Calculated properties

Formula & Symmetry & Functional & Result \\
\hline
CsKPdI$_{6}$ & F$\bar{4}$3m & hybrid DFT (HSE06) & calculated min. direct gap 0.72 eV \\
Cd$_{2}$SeBr$_{2}$ & P3m1 & HSE06+D3 & calculated min. direct gap 1.43 eV; mass per unit volume 5.52 g/cm3 \\
BaIn$_{2}$Br$_{4}$ & Pmn2$_{1}$ & hybrid DFT (HSE06) & calculated min. direct gap 2.31 eV \\
Bi2Sn2Te5 & P-3m1 & hybrid DFT (HSE06) & calculated min. direct gap 0.70 eV \\